{"compound": "Ba2TiVS6", "space_group": "P-3m1", "method": "DFT (LDA)", "average volume per atom [Å3/atom]": 20.8}
{"compound": "Al₆MoNb", "space_group": "P4/mmm", "system": "at 16 GPa", "method": "r²SCAN+SOC", "average volume per atom [Å3/atom]": 14.0}